Computed values

the reaction Rh(EtCp)(cod)* + O* → Rh(cod)* + cyclo[C(CH2CH3)CH(O)CHCHCH]* on Rh(100) (cod: 1,5-cyclooctadiene) was studied in optB88-vdW//rev-vdW-DF2 (remark: the same calculation in rev-vdW-DF2 missed its lab check; an adsorbed state has a lower form, perhaps behind a barrier; only an estimate, as no saddle converged), where its energy barrier measured from the isolated adsorbed reactants equals 0.71 eV.
Within RPBE//rev-vdW-DF2, the reaction Ir(CH2CHCHCH2)(Cp)* + O* → Ir(CH2CHCCH2)(Cp)* + OH* on Ir(111) precovered with 7.4 O per nm² (1.61 nm² cell) (remark: the barrier may be too high, as the path starts above the reactants' lowest state; a lower path, on which other bonds change too, may exist) is found to have an energy barrier measured from the isolated adsorbed reactants of 1.76 eV.